DFT results

Experiment gives Pb2P2Se6 (P21/c) a density of 6.14 g/cm³. Within r²SCAN, Pb2P2Se6 (space group P21/c) is found to have a density of 5.88 g/cm³, an energy above competing phases of -102 meV/atom and a cohesive energy of 3.17 eV/atom.

Within GGA-PBE, SrAg2Sn2 (space group I4/mmm) is found to have a density of 6.81 g/cm³, an energy above competing phases of -23 meV/atom, a cohesive energy of 2.96 eV/atom and a states at Fermi level of 0.34 per eV per atom.

SrCr2O7 (space group P42/nmc) was studied in r²SCAN, where its density equals 3.38 g/cm³, its energy above competing phases equals -4 meV/atom and its cohesive energy equals 5.07 eV/atom.

Within r²SCAN, Pt15Al4B (space group P4mm) is found to have a density of 16.60 g/cm³, an energy above competing phases of 86 meV/atom, a cohesive energy of 5.84 eV/atom and a states at Fermi level of 0.73 per eV per atom.

Fe11O16 (space group C2) was studied in r2SCAN+U, where its density equals 4.84 g/cm³ and its energy above competing phases equals 51 meV/atom.

Within r²SCAN, U7Si2As (space group Aea2) is found to have a density of 14.10 g/cm³, an energy above competing phases of 109 meV/atom, a cohesive energy of 5.38 eV/atom and a states at Fermi level of 1.17 per eV per atom.

In experiments on CaFe2O4 (Pnma), the density is 4.68 g/cm³. CaFe2O4 (space group Pna21) was studied in r2SCAN+U, where its density equals 3.38 g/cm³.

Within r²SCAN, Mo5B2P (space group I4/mcm) is found to have a density of 8.94 g/cm³, an energy above competing phases of 1 meV/atom, a cohesive energy of 5.93 eV/atom and a states at Fermi level of 0.60 per eV per atom.

Within r²SCAN, Y2Ni9Be8 (space group R-3m) is found to have a density of 6.10 g/cm³, a cohesive energy of 4.55 eV/atom and a states at Fermi level of 0.404 per eV per atom.

Within r²SCAN, Sr2Pb2SmCu3O8 (space group P4/mmm) is found to have a density of 7.60 g/cm³ and an energy above competing phases of 9 meV/atom.

Within r²SCAN, TaIr7 (space group P4/mmm) is found to have a density of 21.77 g/cm³, a cohesive energy of 7.53 eV/atom and a states at Fermi level of 0.78 per eV per atom.

Within GGA-PBE, LiLaGe (space group P63mc) is found to have a density of 5.13 g/cm³, an energy above competing phases of 17 meV/atom, a cohesive energy of 3.86 eV/atom and a states at Fermi level of 0.09 per eV per atom.

LuCu2ScS4 (space group Pmc21) was studied in r²SCAN, where its density equals 5.26 g/cm³, its energy above competing phases equals 6 meV/atom and its cohesive energy equals 5.02 eV/atom.

Within r²SCAN, Fe3As (space group Pm-3m) is found to have a density of 7.89 g/cm³, an energy above competing phases of 7 meV/atom, a cohesive energy of 4.27 eV/atom and a states at Fermi level of 0.39 per eV per atom.

Within r²SCAN, Na3FeO2 (space group P42/mnm) is found to have a density of 2.71 g/cm³, an energy above competing phases of 78 meV/atom and a cohesive energy of 3.51 eV/atom.

Sr2Cr(BO3)2 (space group C2/m) was studied in r2SCAN+rVV10, where its density equals 4.41 g/cm³ and its cohesive energy equals 6.25 eV/atom.

Within GGA-PBE, K3Fe2O3(PO4) (space group P1) is found to have a density of 2.74 g/cm³, an energy above competing phases of -22 meV/atom and a cohesive energy of 4.76 eV/atom.

In the lab, Cs2PdCl4 (P4/mmm) shows a density of 3.39 g/cm³ (tetragonal). Cs2PdCl4 (space group P4/mmm) was studied in r2SCAN+rVV10, where its density equals 3.39 g/cm³, its energy above competing phases equals 1 meV/atom and its cohesive energy equals 3.30 eV/atom.

Zr3Au2Al (space group Fd-3m) was studied in r²SCAN, where its density equals 9.77 g/cm³, its energy above competing phases equals 64 meV/atom, its cohesive energy equals 5.11 eV/atom and its states at Fermi level equals 0.69 per eV per atom.

Experimentally, CoFe2O4 (Fd-3m) has a density of 5.29 g/cm³ (spinel, X-ray density). Within r2SCAN+U, spinel CoFe2O4 (space group Fd-3m) is found to have a density of 5.16 g/cm³ and an energy above competing phases of 14 meV/atom.

Within rev-vdW-DF2, Ti2Cl (space group P-3m1) is found to have a density of 4.04 g/cm³ and a states at Fermi level of 0.848 per eV per atom.

Within r²SCAN, Mg5Ni3Sb (space group P1) is found to have a density of 4.59 g/cm³, an energy above competing phases of 39 meV/atom, a cohesive energy of 2.99 eV/atom and a states at Fermi level of 0.36 per eV per atom.

Within r2SCAN+rVV10, Mn(OH)3 (space group P1) is found to have a density of 3.10 g/cm³, an energy above competing phases of 41 meV/atom and a cohesive energy of 4.14 eV/atom.

Within r²SCAN, Cu3AuSc4O12 (space group Pm) is found to have a density of 5.70 g/cm³, an energy above competing phases of 80 meV/atom and a cohesive energy of 5.37 eV/atom.